First-principles data

Crystal; Case; Functional; Shortest Cr–O bond length (central atom to ligand) [Å]; Longest Cr–O distance from the central atom to a ligand [Å]; Smallest angle between two Cr–O bonds at the same Cr atom [deg]; Largest angle subtended at Cr by two O atoms [deg]
gaseous CrO2(OH)(OtBu)⁻; doublet, anion of: (tert-butoxo)(hydroxo)dioxochromium; ωB97X-D3(BJ); 1.586; 1.839; 93; 117